Simulation summary

formula; system; method; remark; lowest principal static permittivity; middle principal static permittivity; highest principal static permittivity
perovskite-type BaZrO3 with 1 Ba on the Zr sublattice and 1 vacancy on the O sublattice per 8 formula units; lowest-energy config. found, stress = 0, SG P1, pseudocubic a ≤ b ≤ c, single domain, 0 K, const. strain; PBEsol; "the same calculation in r2SCAN+rVV10 missed its lab check; the cell is polar, so this may be a frozen ferroelectric's response"; 33.7; 43.0; 50.2
8-formula-unit CaTiO3 perovskite supercell with 2 Bi substituted for Ca and 2 Sc for Ti; monodomain at 0 K and constant strain, one unstressed quasi-random configuration, SG P1, pseudocubic lattice parameters a ≤ b ≤ c; PBEsol; "the same calculation in r2SCAN+rVV10 missed its lab check; the perovskite cell's tilts and polarity may come from its cation order; the cell is polar, so this may be a frozen ferroelectric's response; r2SCAN+rVV10 overestimates undoped CaTiO3's permittivity"; 66.7; 69.7; 97.5
a (110) superlattice of perovskite SrTiO3 and SrSnO3; 1 and 1 cation planes in turn, stress-free, space group P21, pseudocubic axes a ≤ b, single domain at 0 K and fixed strain; LDA; "the same calculation in r2SCAN+rVV10 missed its lab check; omits the quantum motion that keeps real SrTiO3 non-polar"; 25.4; 26.5; 31.2
TiO2 (anatase, 8 f.u.) with Ti partially replaced by 2 La and 1 W; lowest-energy arrangement identified, zero stress, space group P1, ideal anatase setting with a ≤ b, monodomain, clamped (constant-strain) response at 0 K; r2SCAN+rVV10 with PBEsol's Born charges and ε∞; "this method missed its lab check; the anatase cell is probably only metastable; the anatase cell is partly reconstructed; another form of the cell is lower in this method"; 13.9; 17.8; 24.7
perovskite SrHfO3:Sn (2 Sn_Hf per 8 f.u.); one SQS supercell relaxed to zero stress, P21/m symmetry, a_pc ≤ b_pc ≤ c_pc, monodomain, fixed-strain response at T = 0 K; PBEsol; the same calculation in r2SCAN+rVV10 missed its lab check; 22.9; 26.3; 27.2
(111)-oriented CaTiO3/CaZrO3 perovskite superlattice; period of 3 + 1 cation planes, relaxed to zero stress, P21/c, pseudocubic frame with a ≤ b ≤ c, mechanically clamped single-domain response at 0 K; PBEsol; "the same calculation in r2SCAN+rVV10 missed its lab check; r2SCAN+rVV10 overestimates undoped CaTiO3's permittivity"; 133; 177; 191
rutile TiO2 with 1 Be for Ti and 2 Sb for Ti in 16 formula units; lowest arrangement found, stress-free, space group P1, the ideal rutile cell's axes a ≤ b, single domain at 0 K and fixed strain; PBEsol; "the same calculation in r2SCAN+rVV10 missed its lab check; the rutile cell is partly reconstructed; the rutile cell can't hold a distortion that may lower it; the cell is polar, so this may be a frozen ferroelectric's response; undoped rutile TiO2 comes out much too soft"; 71.9; 120; 213
8-formula-unit BaTiO3 perovskite supercell with 4 La substituted for Ba and 4 Sc for Ti; single special quasirandom structure, zero stress, SG Cc, pseudocubic a ≤ b ≤ c, monodomain, 0 K, clamped; LDA; "the same calculation in r2SCAN+rVV10 missed its lab check; the cell is polar, so this may be a frozen ferroelectric's response"; 48.0; 54.0; 60.2
Sr4Sn3O10 member of the Ruddlesden-Popper homologous series; at zero stress, P21/c phase, undistorted RP axes a ≤ b, monodomain, 0 K, strain held fixed; PBEsol; the Ruddlesden-Popper cell can't hold tilts that may lower it; 14.3; 15.7; 19.7
8-formula-unit SrTiO3 perovskite supercell with 6 Ca substituted for Sr and 6 Zr for Ti; monodomain at 0 K and constant strain, one unstressed quasi-random configuration, SG P1, pseudocubic lattice parameters a ≤ b ≤ c; PBEsol; "the same calculation in r2SCAN+rVV10 missed its lab check; the perovskite cell's tilts and polarity may come from its cation order; the cell is polar, so this may be a frozen ferroelectric's response; omits the quantum motion that keeps real SrTiO3 non-polar"; 31.8; 47.3; 83.4
Sr-site co-substituted SrHfO3 perovskite (1 Bi + 1 Na, 8-f.u. cell); 0 K clamped monodomain response, lowest-energy atomic arrangement found, zero-stress geometry in Pm, axes a_pc ≤ b_pc ≤ c_pc; LDA; "the same calculation in r2SCAN+rVV10 missed its lab check; functionals give different space groups; the cell is polar, so this may be a frozen ferroelectric's response"; 34.7; 42.7; 56.1
a (110) superlattice of perovskite SrTiO3 and SrHfO3; 2 and 2 cation planes in turn, stress-free, space group Pc, pseudocubic axes a ≤ b, single domain at 0 K and fixed strain; LDA; "the same calculation in r2SCAN+rVV10 missed its lab check; the cell is polar, so this may be a frozen ferroelectric's response; omits the quantum motion that keeps real SrTiO3 non-polar"; 32.2; 52.6; 61.1